conversion of adsorbed CH3CH(CH3)OH to adsorbed CH3CH(CH3)O plus adsorbed hydrogen on Ru(0001) covered beforehand by 1.3 COD per nm², 1.59 nm² cell, cod: 1,5-cyclooctadiene; optB88-vdW//rev-vdW-DF2 (remark: the same calculation in rev-vdW-DF2 missed its lab check on clean surfaces' barriers; any barrier to entering the layer is left out); energy of the transition state relative to the gas-phase reactant: -0.22 eV
reaction MoCp(CO)2(NO)* → Mo(CO)2(NO)* + (Cp)* on Mo(110) precovered with 11.4 O per nm², supercell area of 1.75 nm²; RPBE//rev-vdW-DF2 (remark: the layer has a lower arrangement that the search missed; the layer rearranges into a higher form than its reference, and a lower one may exist); energy of the transition state relative to the gas-phase reactant: 3.42 eV
the reaction Rh(hfac)(CO)2* → Rh(CF3C(O)CC(CF3)O)(CO)2* + H* on Rh(211) precovered with 5.6 CH3 per nm², 1.78 nm² cell, hfac: hexafluoroacetylacetonate; RPBE//rev-vdW-DF2; energy of the transition state relative to the gas-phase reactant: 3.75 eV; energy of the transition state less that on the clean surface, both relative to the gas: 3.55 eV